First-principles data

Mo(C6H6)2 adsorbed on Mo(321) already carrying 10.8 H adatoms per square nanometre, slab area 1.67 × 10⁻¹⁴ cm² per cell / rev-vdW-DF2 (remark: an adsorbate's ring lies on the surface, and has nearly left its metal) / nearest-neighbour distance from adsorbate Mo to surface Mo 2.68 Å / shortest interfacial C–Mo bond, adsorbate C to surface Mo 2.18 Å / longest C–C bond in the adsorbed species 1.50 Å / maximum Mo-C bond length within the adsorbate 2.61 Å